DFT results

Calculations on PtTe in P6_3/mmc with r2SCAN yield a density of states within about 0.4 eV of the Fermi energy of 0.535 states/eV per atom.

Calculations on a niobium-for-scandium substitution (next to 12 Al, 1 La and 3 Sc) in LaSc3Al8 in P3m1 (substituted fraction x = 1/9) with r2SCAN yield a substitution energy E_sub of 0.74 eV.

Calculations on the (001) Fe4Co surface in Fmmm (9.9-Å-thick slab) with r2SCAN yield a work function φ of 4.83 eV.

With r2SCAN, we obtain for a tantalum-for-niobium substitution (site 1 of 2) in ordered Nb2W2.5Mo0.5 in P4/mmm (x_Ta = 25%) a density of states within about 0.4 eV of the Fermi energy of 0.562 states/eV per atom.

With BEEF-vdW, we obtain for the (110) Zr2VN2 surface in C2/m (4.1-Å-thick slab) (remark: doubtful: it includes the strain energy of another functional's geometry) a specific surface energy of 2.42 J/m^2.

Calculations on a molybdenum-for-niobium substitution in Nb3S4 in P6_3/m (substituted fraction x = 1/12) with TM yield a density of states within about 0.4 eV of the Fermi energy of 0.390 states/eV per atom.

Calculations on the (110) MnCoCdSi surface in P4mm (5.8-Å-thick slab) with LDA yield a magnetic moment of 0.79 Bohr magnetons per atom.

With HSE06, we obtain for the (100) GeSc2Te4 surface in I-4m2 (8.7-Å-thick slab) a specific surface energy of 0.26 J/m^2.

With LDA+U, we obtain for an yttrium-for-barium substitution in BaTi2HfO6 in Pmn2_1 (substituted fraction x = 1/4) a cell spin magnetic moment of 9 μB and a max. atomic spin moment m_s of 0.997 μB.

Calculations on Cu2Au7 in P-31m with revTPSS (remark: doubtful: it includes the strain energy of another functional's geometry) yield a ΔE_f of 0.01 eV atom⁻¹.

Calculations on a neutral bismuth antisite on the tellurium site (site 3 of 4) in MnBi2Te4 in P-1 (28-atom host supercell, chemical potentials taken from the elemental phases) with PBEsol (remark: not the ground state) yield a defect formation energy of 0.64 eV.

With WC, we obtain for the (110) Au4Ag5 surface in I4/mmm (6.1-Å-thick slab) (remark: doubtful: it includes the strain energy of another functional's geometry) a specific surface energy of 1.18 J/m^2.

With BLYP, we obtain for Ti2TaNbAl10Hg2 in Pmm2 (close pair) a density of states within about 0.4 eV of the Fermi energy of 0.515 states/eV per atom.

Calculations on Ba substituting for Ca in orthorhombic CaTiO3 in Pnma (1 in 8) with PBEsol yield a substitution energy E_sub of 0.92 eV.

With DSH, we obtain for a neutral missing oxygen atom (5-fold site) in C2BiO3 in C2/m (36 atoms per supercell) a computed largest eigenvalue gap in the neighborhood of the Fermi level of 2.914 eV and a computed energy gap between occupied and unoccupied states of 2.914 eV.

Calculations on the (100) InGa3Al2N6 surface in C2 (9.6-Å-thick slab) with r2SCAN yield a specific surface energy of 2.14 J/m^2.

Calculations on Pt3Au2Cu4 in C2/m with LDA (remark: doubtful: it includes the strain energy of another functional's geometry) yield a ΔE_f of -0.06 eV atom⁻¹.

With r2SCAN, we obtain for the (110) BaAu2Si surface in I4_1/amd (9.4-Å-thick slab) an average nearest-neighbor distance of 2.644 Å, a distance between the top and bottom atomic planes of the slab of 7.448 Å and a shortest interatomic distance of 2.380 Å.

Calculations on a sulfur-for-selenium substitution in a sheet of Si2Se (substituted fraction x = 1/16) with HSE06 yield a conduction band minimum below the vacuum level of 4.51 eV.

Calculations on Co4Cu in R-3m with MEAM (force field) yield a cell volume per atom of 11.3 A^3/atom.

Calculations on the (101) surface of Sr5AgZn4 in P4/mmm (11.2 Å film) with optPBE-vdW (remark: doubtful: it includes the strain energy of another functional's geometry) yield a specific surface energy of 0.77 J/m^2.

Calculations on a neutral zirconium antisite on the lead site in Zr5Pb3Sb in P6_3/mcm (36-atom host supercell, chemical potentials taken from the elemental phases) with BEEF-vdW (remark: doubtful: it includes the strain energy of another functional's geometry) yield a defect formation energy of 1.42 eV.

Calculations on a neutral missing indium atom (next to 3 S and 3 Te) in In2GeSTe2 in P3m1 (24-atom host supercell, chemical potentials taken from the elemental phases) with HSE06 (remark: doubtful: it includes the strain energy of another functional's geometry) yield a defect formation energy of 0.22 eV.

With MS-B86bl, we obtain for the (110) surface of Zr3Au in P4/mmm (4.5 Å film) (remark: doubtful: it includes the strain energy of another functional's geometry) a specific surface energy of 1.56 J/m^2.